First-principles data

- low-density a-InGaZnO₄ model with ρ = 5.53 g·cm⁻³, O atom (bonded to 2 In, 1 Ga and 1 Zn; 3.64 Å from the defect) at interstitial H (charge -1; as a hydroxyl; nearest metals Zn at 2.4 Å, Ga at 2.4 Å, Ga at 2.5 Å, Ga at 2.6 Å and In at 2.7 Å): r2SCAN (remark: such values missed their lab check; a learned potential made the glass; metals trap two of the electrons, and in HSE06 such forms are almost never as stable as charge +1; includes a lasting rearrangement of the glass) ¹⁷O NMR quadrupolar coupling parameter C_Q 2.71 MHz, quadrupole asymmetry parameter η 0.73
- amorphous InGaZnO_x (In/Ga/Zn molar ratio 3/1/2), O atom (bonded to 1 In and 3 Zn; 2.54 Å from the defect) at interstitial H (charge -1; as H on metal; nearest metals Zn at 1.6 Å, In at 2.1 Å, Zn at 2.6 Å, Zn at 2.7 Å and Zn at 3.1 Å): HSE06 on r²SCAN geometries (remark: such values missed their lab check; a learned potential made the glass; usually not the lowest form at this charge) ¹⁷O NMR quadrupolar coupling parameter C_Q -1.85 MHz